Calculated properties

r2SCAN predicts that Cd substituting for Zn (site 4 of 4) in Hg3Zn4Te7 (Cm) (1 in 12) has a substitution energy E_sub of -0.1 eV.